Simulation summary

Formula	Case	Method	Remark	Initial-state Zn 1s core-level binding energy shift relative to the Zn average in the defect-free film [eV]	Defect-induced initial-state shift in the Zn 1s binding energy of the same atom [eV]
amorphous form of InGaZnO$_{4}$	Zn atom (bonded to 5 O; to 4 O without the defect; 3.16 Å from the defect) at interstitial H (charge -1; as a hydroxyl; nearest metals Ga at 2.2 Å, Ga at 2.5 Å, Ga at 2.7 Å, Zn at 2.8 Å and In at 3.0 Å)	DFT-r2SCAN	not checked against measurements; a learned potential made the glass; metals trap two of the electrons, and in HSE06 such forms are almost never as stable as charge +1; includes a lasting rearrangement of the glass; without the cell's charged background, about 0.2 eV higher per unit of positive charge; with the core hole its sign may differ	-0.80	-0.29